Formula	Space group	Case	Theory	Remark	Surface energy [J/m^2]
(011) TiSnO4 surface	Pnc2	-	DFT-r2SCAN	may be polar	1.55
(001) LaZn10Al surface	I4_1/amd	-	DFT-r2SCAN	-	1.08
(111) CuBe3BS5 surface	C222_1	-	DFT-r2SCAN	may be polar	0.72
(110) Os4Al4Ge3 surface	P-4c2	-	DFT-r2SCAN	may be polar	2.23
Be7SiN6	C222	(110) surface	DFT-r2SCAN	-	2.03
Cu5S2Cl3	Cm	(100) surface	DFT-r2SCAN	-	0.15
(100) Mg2Hf3O8 surface	P4_332	-	DFT-r2SCAN	-	1.36
(110) Au3Ge2Si3P6 surface	I-43m	-	DFT-r2SCAN	-	0.91
zinc-blende MnSe	F-43m	(331) surface	r2SCAN+rVV10	-	0.74
(111) Cs2KBiF6 surface	Fm-3m	-	r2SCAN+rVV10	perhaps lowered by a distortion	0.37
(010) Zn2AsI surface	Pna2_1	-	DFT-r2SCAN	-	0.34
(01-11) HgSb2 surface	P-3m1	-	r2SCAN+rVV10	perhaps lowered by a distortion	0.43
(100) CsGeSe2 surface	C2/m	-	r2SCAN+rVV10	-	0.26
(0001) Rb10Pt9S14 surface	R3m	-	DFT-r2SCAN	-	0.10
(114) HoNiZnSi2 surface	I-4m2	no spin	DFT-r2SCAN	-	1.60
(10-1) SrFe2O4 surface	P2_1	-	DFT-r2SCAN	may be polar	1.20
(10-14) Gd2O3 surface	R-3c	-	DFT-r2SCAN	-	1.29
(100) Na2BiSbSe4 surface	P2_1/m	-	DFT-r2SCAN	perhaps lowered by a distortion	0.29
BaSnIr2O6	P63/m	(0001) surface	DFT-r2SCAN	-	0.83
(101) GaAl2P3 surface	Amm2	-	DFT-r2SCAN	may be polar	1.07
(111) Ti2ReSi surface	Ama2	-	DFT-PBEsol	-	2.40
(100) BiTe surface	Fm-3m	-	r2SCAN+rVV10	-	0.22
(101) NaAlBiSb3 surface	Pnma	-	r2SCAN+rVV10	-	0.55
(110) Rh3ZnGa2 surface	P4/mmm	-	DFT-r2SCAN	-	1.76